Calculated properties

crystal, symmetry, case, functional, remark, result
α-quartz SiO2, No. 154, "Li_i-C_O associate, q = 0, S = 1/2, approximately C1 symmetry", DD-PBE0 on HSE06 geometries, -, sum of C atomic spin populations 0.84 electrons; sum of Li atomic spin populations 0.00 electrons; sum of O atomic spin populations 0.12 electrons; sum of Si atomic spin populations 0.04 electrons
C, Fd-3m, "W on C's site, charge +1, spin 1/2, about D2d symmetry", PBEsol on HSE06 geometries, -, sum of C atomic spin populations 0.35 electrons; sum of W atomic spin populations 0.65 electrons
4H-SiC, -, "O_C-Mg_Si associate, 4H, charge state +1, S = 1/2, hexagonal C and quasi-cubic Si sites, approximately C1 symmetry", PBEsol on HSE06 geometries, -, sum of C atomic spin populations 0.88 electrons; sum of Mg atomic spin populations 0.04 electrons; sum of O atomic spin populations 0.00 electrons; sum of Si atomic spin populations 0.07 electrons
β-Ga2O3, No. 12, "Fe_Ga-C_O associate, charge +1, spin 2, on the Ga site with 6 O at a mean 2.00 Å and the O site with 3 Ga at a mean 1.87 Å, about Cs symmetry", r2SCAN on HSE06 geometries, may be spin-contaminated, sum of C atomic spin populations -0.32 electrons; sum of Fe atomic spin populations 3.81 electrons; sum of Ga atomic spin populations 0.03 electrons; sum of O atomic spin populations 0.47 electrons